Simulation summary

DFT-LDA run on Co2Si2Zr [I4/mmm], (100) surface, 3.7 Å slab finished: density of states N(E) averaged over approximately EF ± 0.2 eV = 0.888 states/eV per atom
GGA-PBE run on CuTi [Pnma], (100) surface, 10.4 Å slab finished: density of states N(E) averaged over approximately EF ± 0.2 eV = 1.395 states/eV per atom
SCAN run on niobium diselenide [P63/mmc] finished: density of states N(E) averaged over approximately EF ± 0.2 eV = 0.839 states/eV per atom
DFT-LDA run on 1T-vanadium ditelluride [P-3m1], two-dimensional crystal, 3-layer stack finished: density of states N(E) averaged over approximately EF ± 0.2 eV = 0.853 states/eV per atom, maximum site-projected spin moment = 0.000 Bohr magnetons
GGA-PBE run on ordered PtGe0.5Si0.5 [Pmn21], (100) surface, 3.6 Å slab finished: density of states N(E) averaged over approximately EF ± 0.2 eV = 0.504 states/eV per atom
GGA-PBEsol run on PtNiGe2 [Pmc21], (010) surface, 17.9 Å film finished: density of states N(E) averaged over approximately EF ± 0.2 eV = 0.437 states/eV per atom
GGA-PBEsol run on β-MoB [Cmcm] finished: density of states N(E) averaged over approximately EF ± 0.2 eV = 0.446 states/eV per atom, avg. Fermi velocity vF = 5.859 10⁵ m/s
r²SCAN run on GaSc [Pm-3m], (110) surface, 9.5 Å slab finished: density of states N(E) averaged over approximately EF ± 0.2 eV = 0.718 states/eV per atom